Simulation summary

According to GAM, the trigonal Mo2N4RuTi(11-20) surface in P-3m1, No. 164 (7.1 Å film) has a work function φ of 4.0 eV.